Q: What does r2SCAN give for the Zr2Ru3PdSi3(010) surface in Amm2 (16.3 Å thick layer)?
A: The WF is 3.73 eV.

Q: What does mBEEF give for Y substituting for La in LaRuSi2 in P21/m (1 in 8) (remark: doubtful: it includes the strain energy of another functional's geometry)?
A: The energy of substitution is -0.08 eV.

Q: What does HSE06 give for the LiBiF4(101) surface in I41/a (4.8 Å thick layer)?
A: The ionization energy is 8.17 eV.

Q: What does HSEsol give for the MgSc2MnO6(11-20) surface in R-3 (10.5 Å thick layer)?
A: The ionization energy is 6.97 eV.

Q: What does HSE06 give for a neutral O vacancy (V(O)) (site 1 of 8) in Mg3Ga2GeO8 in Cm (periodic cell with 28 atoms)?
A: The mean radial displacement of the defect's first coordination shell (positive outward) is 0.141 angstrom and the max. displacement of host atoms is 0.371 angstrom.

Task: estimate the HSE06 result for the NbMo(111) surface in Fd-3m (11.1 Å thick layer).
Answer: calculated VBM–CBM gap 0.00 eV

Task: estimate the PBEsol result for Ag incorporated on the Ir sublattice (Ag(Ir)) in Fe7Ir in P4/mmm (1/4 substitution).
Answer: average DOS within approximately ±0.4 eV of the Fermi level 0.950 states/eV per atom, spin polarization near the Fermi level 14.01 %, total spin magnetic moment of the cell 67.73 Bohr magnetons and maximum site-projected spin moment 2.457 Bohr magnetons

Q: What does AM05 give for Zr3AlC2 MAX phase in P63/mmc?
A: The average DOS within approximately ±0.4 eV of the Fermi level is 0.319 states/eV per atom.